Pt4B (Ccce) / DFT-r2SCAN / electrons per atom (filled shells, Pt 5d) 8.9 / band centre from the Fermi level (filled shells, Pt 5d) -3.36 eV / electrons per atom (filled shells, B 2p) 2.4 / band centre from the Fermi level (filled shells, B 2p) -5.80 eV
CuMg2Se3 (P63/mcm) / DFT-r2SCAN / electrons per atom (filled shells, Cu 3d) 9.6 / band centre from the Fermi level (filled shells, Cu 3d) -1.90 eV / electrons per atom (filled shells, Se 4p) 5.2 / band centre from the Fermi level (filled shells, Se 4p) -2.42 eV
RbSrSbS$_{4}$ (P2$_{1}$/m) / r2SCAN+rVV10 / electrons per atom (filled shells, Rb 4p) 6.0 / band centre from the valence band top (filled shells, Rb 4p) -9.89 eV / electrons per atom (filled shells, Sb 5s) 1.3 / band centre from the valence band top (filled shells, Sb 5s) -10.47 eV / electrons per atom (filled shells, Sb 5p) 2.6 / electrons per atom (filled shells, S 3p) 4.9
double perovskite Ba$_{2}$DyReO$_{6}$ / DFT-r2SCAN / electrons per atom (filled shells, O 2p) 5.0 / band centre from the Fermi level (filled shells, O 2p) -4.43 eV
BaPtPb$_{3}$ (I4mm) / DFT-r2SCAN / electrons per atom (filled shells, Ba 5p) 5.9 / band centre from the Fermi level (filled shells, Ba 5p) -14.32 eV / electrons per atom (filled shells, Pt 5d) 9.1 / band centre from the Fermi level (filled shells, Pt 5d) -3.19 eV / electrons per atom (filled shells, Pb 6s) 1.7 / band centre from the Fermi level (filled shells, Pb 6s) -8.65 eV
Fe$_{6}$CoIr (P4/mmm) / DFT-r2SCAN / electrons per atom (filled shells, Fe 3d) 6.7 / band centre from the Fermi level (filled shells, Fe 3d) -2.65 eV / electrons per atom (filled shells, Co 3d) 7.7 / band centre from the Fermi level (filled shells, Co 3d) -2.70 eV / electrons per atom (filled shells, Ir 5d) 8.1 / band centre from the Fermi level (filled shells, Ir 5d) -3.42 eV
LaCoAs$_{2}$ (Cmmm) / DFT-r2SCAN / electrons per atom (filled shells, La 5d) 2.1 / electrons per atom (filled shells, La 4f) 0.2 / band centre from the Fermi level (filled shells, La 4f) -1.80 eV / electrons per atom (filled shells, Co 3d) 7.9 / band centre from the Fermi level (filled shells, Co 3d) -1.97 eV / electrons per atom (filled shells, As 4s) 1.6
K3PdRh3O8 (R-3m) / DFT-r2SCAN / electrons per atom (filled shells, K 3p) 5.9 / band centre from the valence band top (filled shells, K 3p) -13.87 eV / electrons per atom (filled shells, Pd 4d) 8.0 / band centre from the valence band top (filled shells, Pd 4d) -4.41 eV / electrons per atom (filled shells, Rh 4d) 7.3 / band centre from the valence band top (filled shells, Rh 4d) -2.32 eV
Sr$_{2}$PdZnAl$_{6}$ (R$\bar{3}$) / DFT-r2SCAN / electrons per atom (filled shells, Pd 4d) 9.4 / band centre from the Fermi level (filled shells, Pd 4d) -4.53 eV / electrons per atom (filled shells, Zn 3d) 9.9 / band centre from the Fermi level (filled shells, Zn 3d) -7.71 eV / electrons per atom (filled shells, Al 3p) 2.5 / band centre from the Fermi level (filled shells, Al 3p) -3.38 eV
Mg$_{2}$CoGa (P6$_{3}$/mmc) / DFT-r2SCAN / electrons per atom (filled shells, Co 3d) 8.1 / band centre from the Fermi level (filled shells, Co 3d) -1.46 eV / electrons per atom (filled shells, Ga 4s) 1.5 / band centre from the Fermi level (filled shells, Ga 4s) -6.51 eV / electrons per atom (filled shells, Ga 4p) 3.1 / band centre from the Fermi level (filled shells, Ga 4p) -2.70 eV
NaNd(SO$_{4}$)$_{2}$·H$_{2}$O (P3$_{1}$21) / DFT-r2SCAN / electrons per atom (filled shells, O 2p) 4.9 / band centre from the valence band top (filled shells, O 2p) -2.68 eV
C$_{13}$H$_{10}$F$_{2}$N$_{2}$O$_{3}$ (P$\bar{1}$) / r2SCAN+rVV10 / electrons per atom (filled shells, N 2p) 3.9 / band centre from the valence band top (filled shells, N 2p) -4.34 eV / electrons per atom (filled shells, F 2p) 5.3 / band centre from the valence band top (filled shells, F 2p) -5.35 eV
Ni$_{4}$Sb$_{3}$Se$_{5}$ (R3) / DFT-r2SCAN / electrons per atom (filled shells, Se 4p) 4.4 / band centre from the Fermi level (filled shells, Se 4p) -4.09 eV
Mg$_{3}$InGa$_{2}$ (P4/mmm) / DFT-r2SCAN / electrons per atom (filled shells, Ga 4p) 2.8 / band centre from the Fermi level (filled shells, Ga 4p) -2.99 eV
NiAl (C2/m) / DFT-r2SCAN / electrons per atom (filled shells, Ni 3d) 8.9 / band centre from the Fermi level (filled shells, Ni 3d) -2.23 eV / electrons per atom (filled shells, Al 3p) 2.4 / band centre from the Fermi level (filled shells, Al 3p) -4.40 eV
Zr$_{8}$Co$_{3}$Zn (C222) / DFT-r2SCAN / electrons per atom (filled shells, Zr 4d) 3.2 / band centre from the Fermi level (filled shells, Zr 4d) -1.54 eV / electrons per atom (filled shells, Co 3d) 7.9 / band centre from the Fermi level (filled shells, Co 3d) -1.98 eV / electrons per atom (filled shells, Zn 3d) 9.9 / band centre from the Fermi level (filled shells, Zn 3d) -7.41 eV
BeP$_{2}$N$_{4}$ (R$\bar{3}$) / DFT-r2SCAN / electrons per atom (filled shells, P 3p) 1.4 / band centre from the valence band top (filled shells, P 3p) -7.23 eV / electrons per atom (filled shells, N 2p) 4.3 / band centre from the valence band top (filled shells, N 2p) -4.26 eV
Tl3InV2Cl9 (C2/m) / r2SCAN+U+rVV10 / electrons per atom (filled shells, Tl 6s) 2.0 / band centre from the valence band top (filled shells, Tl 6s) -4.60 eV / electrons per atom (filled shells, Tl 6p) 0.7 / electrons per atom (filled shells, In 5s) 1.9 / band centre from the valence band top (filled shells, In 5s) -2.37 eV / electrons per atom (filled shells, In 5p) 0.8
SrRhZnIn (R3m) / DFT-r2SCAN / electrons per atom (filled shells, In 5p) 2.5 / band centre from the Fermi level (filled shells, In 5p) -2.29 eV
KC$_{2}$O$_{2}$N$_{7}$ (P2$_{1}$/c) / DFT-r2SCAN / electrons per atom (filled shells, N 2p) 3.1 / band centre from the valence band top (filled shells, N 2p) -4.81 eV
NbV$_{2}$Al$_{4}$ (I4/mmm) / DFT-r2SCAN / electrons per atom (filled shells, Nb 4d) 4.5 / band centre from the Fermi level (filled shells, Nb 4d) -1.74 eV / electrons per atom (filled shells, V 3d) 4.0 / band centre from the Fermi level (filled shells, V 3d) -1.73 eV / electrons per atom (filled shells, Al 3p) 2.3 / band centre from the Fermi level (filled shells, Al 3p) -3.30 eV
CrPd$_{12}$Ga$_{3}$ (P4/mmm) / DFT-r2SCAN / electrons per atom (filled shells, Ga 4p) 1.9 / band centre from the Fermi level (filled shells, Ga 4p) -3.86 eV
C$_{12}$H$_{18}$O$_{2}$S (P$\bar{1}$) / r2SCAN+rVV10 / electrons per atom (filled shells, C 2p) 2.9 / band centre from the valence band top (filled shells, C 2p) -4.90 eV / electrons per atom (filled shells, H 1s) 0.7 / band centre from the valence band top (filled shells, H 1s) -5.36 eV / electrons per atom (filled shells, O 2p) 4.6 / band centre from the valence band top (filled shells, O 2p) -4.05 eV
Ce3RuSn6 (Cmcm) / DFT-r2SCAN / electrons per atom (filled shells, Ce 5d) 2.2 / band centre from the Fermi level (filled shells, Ce 5d) -2.21 eV / electrons per atom (filled shells, Ce 4f) 1.1 / band centre from the Fermi level (filled shells, Ce 4f) -0.42 eV / electrons per atom (filled shells, Ru 4d) 7.5 / band centre from the Fermi level (filled shells, Ru 4d) -2.19 eV
LaIn$_{2}$AlS$_{6}$ (C2/c) / r2SCAN+rVV10 / electrons per atom (filled shells, La 5d) 1.6 / electrons per atom (filled shells, La 4f) 0.2 / band centre from the valence band top (filled shells, La 4f) -1.52 eV / electrons per atom (filled shells, In 5s) 0.9 / band centre from the valence band top (filled shells, In 5s) -6.29 eV / electrons per atom (filled shells, In 5p) 1.5
Tl$_{2}$Cu$_{2}$ZrSe$_{4}$ (C2/m) / DFT-r2SCAN / electrons per atom (filled shells, Tl 6s) 1.9 / band centre from the valence band top (filled shells, Tl 6s) -5.44 eV / electrons per atom (filled shells, Tl 6p) 1.0 / electrons per atom (filled shells, Cu 3d) 9.7 / band centre from the valence band top (filled shells, Cu 3d) -2.42 eV / electrons per atom (filled shells, Zr 4d) 2.7
riotintoite (Al(SO$_{4}$)(OH)·3H$_{2}$O) / r2SCAN+rVV10 / electrons per atom (filled shells, Al 3p) 0.7 / band centre from the valence band top (filled shells, Al 3p) -4.99 eV / electrons per atom (filled shells, H 1s) 0.4 / band centre from the valence band top (filled shells, H 1s) -6.88 eV / electrons per atom (filled shells, S 3p) 1.2 / band centre from the valence band top (filled shells, S 3p) -5.79 eV
Na2EuP4O12 (P4/nbm) / DFT-r2SCAN / electrons per atom (filled shells, O 2p) 4.6 / band centre from the valence band top (filled shells, O 2p) -7.89 eV
Mg$_{2}$AlCr$_{3}$S$_{8}$ (R$\bar{3}$m) / DFT-r2SCAN / electrons per atom (filled shells, Al 3p) 1.7 / electrons per atom (filled shells, Cr 3d) 4.6 / band centre from the valence band top (filled shells, Cr 3d) -1.68 eV / electrons per atom (filled shells, S 3p) 4.9 / band centre from the valence band top (filled shells, S 3p) -2.42 eV
Fe2HfSb (Fm-3m) / DFT-r2SCAN / electrons per atom (filled shells, Sb 5p) 3.5 / band centre from the Fermi level (filled shells, Sb 5p) -5.07 eV
Y$_{6}$CrSb$_{2}$ (P$\bar{6}$2m) / r2SCAN+rVV10 / electrons per atom (filled shells, Sb 5p) 3.9 / band centre from the Fermi level (filled shells, Sb 5p) -3.11 eV
ScRu$_{2}$Sb (Fm$\bar{3}$m) / DFT-r2SCAN / electrons per atom (filled shells, Sb 5p) 3.2 / band centre from the Fermi level (filled shells, Sb 5p) -5.52 eV